According to HSE06, interstitial H near the interface of amorphous Al2O3 on β-Ga2O3(-201) (0.0 Å into the β-Ga2O3 from interface 2, bonded to 1 O at charge +1, bonded to 1 Ga at charge -1) (remark: one site in one model; a metastable level; the H stays a proton, with its electrons on the stack's own atoms; its depth differs with its charge; this method missed its lab check) has a Fermi-level position of the 0/-1 charge-state crossover above the β-Ga2O3 VBM of 2.96 eV, a transition level below conduction band of β-Ga2O3 (0/-1) of 1.24 eV, a thermodynamic transition level ε(0/-1) relative to the valence band maximum of amorphous Al2O3 of 2.25 eV and an EC − Et (0/-1, a-Al2O3) of 3.19 eV.